Calculated properties

* Ca2Mg2Cu(11-20) in R-3m, #166, 5.2 Å slab: DFT (PBEsol) mean density of states in a window of roughly ±0.2 eV centred on E_F 0.786 states/eV per atom
* ZrTa2NbN4(11-20) in P-6m2, #187, 4.5 Å slab: DFT (PBEsol) mean density of states in a window of roughly ±0.2 eV centred on E_F 0.769 states/eV per atom
* Y2PtSi, film with its surfaces parallel to the (001) planes, thickness: approx. 7 Å, indexing: ordered cell, substitution: Lu for outermost Y: r2SCAN meta-GGA mean density of states in a window of roughly ±0.2 eV centred on E_F 0.350 states/eV per atom
* HfAuIn(001) in Cmcm, #63, 8.4 Å slab: optB86b-vdW mean density of states in a window of roughly ±0.2 eV centred on E_F 0.608 states/eV per atom
* ZrRhGa(10-10) in P-62m, #189, 6.2 Å slab: HSE06 hybrid DFT mean density of states in a window of roughly ±0.2 eV centred on E_F 0.778 states/eV per atom
* Y2CoAg in P4/mmm, #123: r2SCAN meta-GGA mean density of states in a window of roughly ±0.2 eV centred on E_F 0.588 states/eV per atom, average Fermi velocity 5.158 10⁵ m/s, spin polarization near E_F 20.40 %, maximum spin magnetic moment on a single atom 1.370 μB
* TiNb2Ru3(10-10) in P-3m1, #164, 11.4 Å slab: HSE06 hybrid DFT mean density of states in a window of roughly ±0.2 eV centred on E_F 0.543 states/eV per atom
* WMo2Ge6 in Immm, #71: r2SCAN+SOC mean density of states in a window of roughly ±0.2 eV centred on E_F 0.175 states/eV per atom
* Sr2CoPtO6(100) in I4/m, #87, 7.9 Å slab: HSE06 hybrid DFT (remark: doubtful: the run may have ended in a false, metastable or unconverged electronic or spin state) mean density of states in a window of roughly ±0.2 eV centred on E_F 0.086 states/eV per atom, spin polarization near E_F 99.98 %
* NbV2Ga2(001) in C2/m, #12, 14.5 Å slab: r2SCAN-L (remark: doubtful: the cells may be in different spin or electronic states, so their differences needn't come from the stated change) mean density of states in a window of roughly ±0.2 eV centred on E_F 0.872 states/eV per atom
* FeIr4Rh3 in C2/m, (010) surface, 4.0 Å film: r2SCAN meta-GGA (remark: doubtful) mean density of states in a window of roughly ±0.2 eV centred on E_F 0.865 states/eV per atom, spin polarization near E_F 6.10 %, maximum spin magnetic moment on a single atom 3.330 μB
* CrIr5(10-10) in P-62m, #189, 8.1 Å slab: DFT (PBEsol) mean density of states in a window of roughly ±0.2 eV centred on E_F 1.404 states/eV per atom, spin polarization near E_F 5.63 %, maximum spin magnetic moment on a single atom 0.779 μB
* RuIr in Pmma: r2SCAN meta-GGA mean density of states in a window of roughly ±0.2 eV centred on E_F 0.883 states/eV per atom, average Fermi velocity 5.132 10⁵ m/s
* TaAs2 in I4/mmm, #139: r2SCAN+SOC mean density of states in a window of roughly ±0.2 eV centred on E_F 0.429 states/eV per atom, average Fermi velocity 9.051 10⁵ m/s
* YZrGe(100) in P4/nmm, #129, 4.1 Å slab: DFT (PBEsol) mean density of states in a window of roughly ±0.2 eV centred on E_F 1.687 states/eV per atom
* CrRh(100) in Cmmm, #65, 11.4 Å slab: r2SCAN meta-GGA mean density of states in a window of roughly ±0.2 eV centred on E_F 1.325 states/eV per atom